Computed values

CaNiAsN (P4/nmm, no. 129) by r²SCAN => computed band gap 0.0 eV
CaYCdAg (F-43m, no. 216) by TPSS => computed band gap 0.0 eV
CsRbMg<sub>2</sub>As<sub>2</sub> (P4mm, no. 99) by SCAN => computed band gap 1.6 eV
Ag<sub>4</sub>S<sub>3</sub>O<sub>3</sub> (P1, no. 1), +2% biaxial strain parallel to (100) by r²SCANh (remark: doubtful) => computed band gap 0.7 eV